DFT results

When w-Al0.83Sc0.17N:In with In at 8.33% of cation sites (unstressed single-domain crystal, disorder represented by a single Al36Sc8In4N48 quasirandom cell) is calculated with HSE06 hybrid DFT (remark: not checked against measurements), the elastic constant C11 is 335 GPa, the elastic constant C12 is 143 GPa, the elastic constant C13 is 122 GPa, the elastic constant C33 is 283 GPa and the elastic constant C44 is 102 GPa.
When polar orthorhombic (Pca21) HfO2 with Sc on 6.25% of the cation sites and W on 3.12% of the cation sites (stress-free, one quasi-random Hf29Sc2WO64 cell, single domain, axis 1 the long one and 3 along the polarization as counted from fluorite) is calculated with HSE06 hybrid DFT (remark: not checked against measurements), the elastic constant C11 is 347 GPa, the elastic constant C22 is 409 GPa, the elastic constant C33 is 404 GPa, the elastic constant C23 is 127 GPa, the elastic constant C13 is 94 GPa and the elastic constant C12 is 130 GPa.
When wurtzite GaN with Gd on 16.7% of the cation sites ((0001) film at 0% biaxial strain, one quasi-random Ga40Gd8N48 cell, single domain) is calculated with DFT-LDA (remark: not checked against measurements), the elastic constant C11 is 286 GPa, the elastic constant C12 is 135 GPa, the elastic constant C13 is 117 GPa, the elastic constant C33 is 289 GPa and the elastic constant C44 is 73 GPa.
When Zr-substituted wurtzite AlN (cation-site fraction 18.8%) with compensating cation vacancies (cation-site fraction 6.25%) (unstressed single-domain crystal, disorder represented by a single Al36Zr9N48 quasirandom cell) is calculated with r2SCAN meta-GGA (remark: not checked against measurements), the elastic constant C11 is 302 GPa, the elastic constant C12 is 127 GPa, the elastic constant C13 is 112 GPa, the elastic constant C33 is 257 GPa and the elastic constant C44 is 94 GPa.
When wurtzite AlN with 8.33% Mg and 8.33% Ti on the cation sublattice ((0001) growth plane, -3% biaxial strain, one quasi-random Al40Mg4Ti4N48 simulation cell, free of domain walls) is calculated with r2SCAN meta-GGA (remark: not checked against measurements), the elastic constant C11 is 416 GPa, the elastic constant C12 is 180 GPa, the elastic constant C13 is 119 GPa, the elastic constant C33 is 397 GPa and the elastic constant C44 is 97 GPa.
We ran DFT-LDA on wurtzite AlN with Gd on 4.17% of the cation sites (stress-free, one quasi-random Al46Gd2N48 cell, single domain) (remark: not checked against measurements) and found that its elastic constant C11 is 369 GPa, its elastic constant C12 is 142 GPa, its elastic constant C13 is 117 GPa, its elastic constant C33 is 345 GPa and its elastic constant C44 is 107 GPa.
When Pca2₁ Hf0.5Zr0.5O2 with 6.25% Sc on cation sites, compensated by vacancies on 1.56% of O sites (coherently strained (111) film, +1% biaxial, disorder represented by one Hf15Zr15Sc2O63 quasirandom cell, single ferroelectric domain, 1-axis long, 3-axis parallel to the fluorite-referenced polarization) is calculated with DFT-LDA (remark: not checked against measurements), the elastic constant C11 is 378 GPa, the elastic constant C22 is 390 GPa, the elastic constant C33 is 389 GPa, the elastic constant C23 is 132 GPa, the elastic constant C13 is 119 GPa and the elastic constant C12 is 152 GPa.
We ran r2SCAN+rVV10 on polar orthorhombic HfO2 (space group 29) with a cation-site Ti fraction of 3.12% (at zero stress, single quasirandom Hf31TiO64 supercell without domain walls, tensor axes: 1 long axis, 3 along P (P = 0 in fluorite)) (remark: not checked against measurements) and found that its elastic constant C11 is 397 GPa, its elastic constant C22 is 415 GPa, its elastic constant C33 is 405 GPa, its elastic constant C23 is 132 GPa, its elastic constant C13 is 113 GPa and its elastic constant C12 is 151 GPa.